Q: What does DFT (r2SCAN) give for Na<sub>2</sub>Ta<sub>4</sub>O<sub>11</sub> in R-3c, No. 167?
A: The density is 7.69 g/cm³ and the cohesive energy is 6.83 eV/atom.
As measured, it has a density of 7.706 g/cm³ (natrotantite, calculated from X-ray cell).

Task: estimate the r2SCAN+U result for NaCe(SO<sub>4</sub>)<sub>2</sub>·H<sub>2</sub>O in P3<sub>2</sub>, No. 145.
Answer: density 3.40 g/cm³ and energy above competing phases -8 meV/atom
Experimentally, NaCe(SO4)2(H2O) (P3121) has a density of 3.378 g/cm³ (single crystal, X-ray density, X-ray diffraction).